Simulation summary

Ga8Te3Se5 (Cm), neutral Cu interstitial, 32-atom cell by r²SCAN+D3(BJ) -> maximum host-atom displacement 0.140 angstrom
(010) Ca2InPt2 surface (C2/c), 11.3 Å film by HISS -> density of states within about 0.2 eV of the Fermi energy 0.357 states/eV per atom
(110) AgTa8 surface (I4/mmm), 13.6 Å film by HSE -> calculated energy gap 0.00 eV
CGe5Si2 (Cmm2) by rMS-RPBEl (remark: doubtful) -> density of states within about 0.4 eV of the Fermi energy 0.075 states/eV per atom